First-principles data

| compound | symmetry | system | method | remark | result |
|---|---|---|---|---|---|
| BN | F-43m | substitutional Mn impurity at the B site (Mn_B), charge 0, spin 2, about D2d symmetry, nucleus: B with 4 N at 1.55 to 1.57 Å, 4.44 Å from the atom with the most spin, mean of 12 alike | HSE06 | the ground state is unsure | CQ(¹¹B) -0.09 MHz; site spin magnetisation (Voronoi-cell integration) 0.000 electrons |
| 3C-SiC | F-43m | substitutional B impurity at the Si site complexed with a substitutional B impurity at the Si site (B_Si–B_Si), 3C polytype, charge -1, spin 1/2, about Cs symmetry, nucleus: B with 3 C at 1.65 to 1.66 Å, part of the defect, 2.48 Å from the atom with the most spin | HSE06 | - | CQ(¹¹B) 3.82 MHz; asymmetry parameter of the electric-field-gradient (EFG) tensor 0.03; site spin magnetisation (Voronoi-cell integration) 0.054 electrons; local p-channel spin population (PAW-sphere projection) 0.015 electrons |